Calculated properties

TaSn3S5Te3 (Pm) by r2SCAN+rVV10 → mean nearest-neighbour (NN) distance of tellurium for a coordination number of 3 2.901 angstrom
AgAlSnTe2S2 (C2) by r2SCAN → mean nearest-neighbour (NN) distance of tellurium for a coordination number of 3 2.725 angstrom, mean nearest-neighbour (NN) distance of sulfur for a coordination number of 3 2.445 angstrom
InSb3STe3Se2 (Cm) by r2SCAN+D3(BJ) → mean nearest-neighbour (NN) distance of tellurium for a coordination number of 3 2.949 angstrom, mean nearest-neighbour (NN) distance of selenium for a coordination number of 3 2.822 angstrom
K2ScSbTe3S (Pm) by r2SCAN → mean nearest-neighbour (NN) distance of tellurium for a coordination number of 3 3.018 angstrom, mean nearest-neighbour (NN) distance of sulfur for a coordination number of 3 2.814 angstrom
Ag2In2Zr2Te3Se3 (Pm) by r2SCAN → mean nearest-neighbour (NN) distance of tellurium for a coordination number of 3 2.956 angstrom, mean nearest-neighbour (NN) distance of selenium for a coordination number of 3 2.676 angstrom
Hf3STe2Se3 (P1) by r2SCAN+D3(BJ) → mean nearest-neighbour (NN) distance of tellurium for a coordination number of 3 2.884 angstrom
HgGaAlTeS2Se (P1) by r2SCAN → mean nearest-neighbour (NN) distance of tellurium for a coordination number of 3 2.665 angstrom
lutetium(III) telluride (P21/m) by HSE06 → mean nearest-neighbour (NN) distance of tellurium for a coordination number of 3 3.008 angstrom
HfZrPtTe6 (Cm) by r2SCAN+rVV10 → mean nearest-neighbour (NN) distance of tellurium for a coordination number of 3 2.841 angstrom
Al4Si4Te3S (Pm) by r2SCAN+rVV10 → mean nearest-neighbour (NN) distance of tellurium for a coordination number of 3 2.638 angstrom, mean nearest-neighbour (NN) distance of sulfur for a coordination number of 3 2.368 angstrom
Sn3STe4Se (P1) by rVV10 → mean nearest-neighbour (NN) distance of tellurium for a coordination number of 3 3.127 angstrom
Sn2Ge4Se2Te3S (Cm) by PBEsol → mean nearest-neighbour (NN) distance of tellurium for a coordination number of 3 2.843 angstrom, mean nearest-neighbour (NN) distance of sulfur for a coordination number of 3 2.585 angstrom